Calculated properties

Cu3Pt2Ni intermetallic (space group #156); OFR2; total magnetic moment per atom 0.10 μB/atom
titanium cobalt germanide TiCo6Ge6 (space group #191), -0.75% uniaxial strain along [0001]; vdW-DF; calculated band gap E_g 0.00 eV
CoRh2Al2 (space group I4/mmm); GGA-PBEsol; formation energy from the elements -0.42 eV/atom
C4H10N2S4 (space group #14), +1.5% shear strain between [010] and [001]; DFT-LDA; directionally averaged hole effective mass (harmonic mean) 1.306 m0
Ag2InSbSe4 (space group Aem2); HSE; average volume per atom 28.9 Å3/atom
Ca2AuO2Cl (space group #166), +2% biaxial strain in the (0001) plane; rSCAN; E_strained − E_unstrained 5.652 meV atom⁻¹; ⟨σ_∥⟩ (tension positive) 2.455 GPa
Hg9Li intermetallic (space group #47); GGA-PBEsol; average volume per atom 22.5 Å3/atom
lanthanum gallium telluride La2GaTe (space group #63); GGA-PBEsol; lowest optical phonon frequency at Γ (imaginary shown as negative) 34.12 cm^-1